formula	symmetry	functional	calculated bandgap energy [eV]
tungsten molybdenum sulfide (W2MoS6)	P6_3/mcm, No. 193	TASK	1.19